With DFT-HSE06, we obtain for VTa3S7Se (space group P3m1) a largest on-site spin moment of 1.094 Bohr magnetons.
Calculations on ordered Co2Hf0.5Zr0.5Si2 (space group Cmmm) (+1.5% [010] uniaxial strain) with MACE-MPA-0 (machine-learned potential) yield a V/N of 13.6 A^3/atom.